r2SCAN+rVV10//rev-vdW-DF2 gives the reaction Si3H8* → SiH3SiH2* + SiH3* on Ni/Si-terminated NiSi(111) precovered with 8.6 CO per nm² (A = 1.16 nm²) (remark: the same calculation in rev-vdW-DF2 missed its lab check on clean surfaces' barriers; the surface itself rearranges; the layer rearranges into a higher form than its reference, and a lower one may exist; the barrier may be too high, as the path starts above the reactants' lowest state) a reverse Ea relative to isolated adsorbed products of 3.35 eV.